First-principles data

DFT (r2SCAN) gives barium chloroiodide (Pnma) an enthalpy of formation of -2.57 eV per atom.